DFT results

## hexagonal chromium monohydride (P6$_3$/mmc)
HSE06 results
G$_{iso}$: 71.7 GPa
isotropic modulus of elasticity E: 172 GPa
polycrystalline Poisson's ratio ν: 0.202
single-crystal elastic constant C11: 212 GPa
single-crystal elastic constant C12: 53.1 GPa
single-crystal elastic constant C13: 44.1 GPa